Calculated properties

1. hydroxylated α-cristobalite SiO2(101) (single silanols, 4.9 OH/nm²), N atom (in a molecule with no bond to the surface; bonded to 2 C; accepting an H bond from O) of intact adsorbed imidazole, coverage 0.61 per nm²: r²SCAN ΔSCF on r²SCAN+rVV10 geometries (remark: its lab check passed, but had no case like this) binding energy E_b of the nitrogen 1s level with respect to the vacuum level of the surface without adsorbates (calibrated to one measured line) 404.59 eV